Task: estimate the DFT (r2SCAN) result for KSrBe2B2O6F [P6_3/m, hexagonal].
Answer: shear modulus 46 GPa and Young's modulus 121 GPa

Task: estimate the r2SCAN+rVV10 result for SnBe2Ag2S5 [C2, monoclinic].
Answer: density 4.42 g/cm³, energy above competing phases 67 meV/atom and cohesive energy 3.92 eV/atom

Task: estimate the DFT (r2SCAN) result for Cu3Pd4Ni2 [C2/m, monoclinic].
Answer: energy of formation -0.04 eV/atom

Task: estimate the DFT (r2SCAN) result for RuZrO4 [P2_1/c, monoclinic].
Answer: largest atomic moment 1.02 μB, magnetisation 0.00 T, size of the spin polarisation at Fermi level 0.00 % and lead of parallel spins over the best other order -37 meV per magnetic atom